Computed values

Task: estimate the LDA result for LaYBi2Se4 in #123 (remark: doubtful: the cell and its end members may not have kept one structure).
Answer: LaY3Se4–LaBi3Se4 mixing energy (Pm-3m endmembers as reference) 54.43 meV/atom

Q: What does LDA (VWN) give for LaY2BiSe4 in P4/mmm (remark: doubtful: it includes the strain energy of another functional's geometry)?
A: The LaY3Se4–LaBi3Se4 mixing energy (Pm-3m endmembers as reference) is 52.70 meV/atom.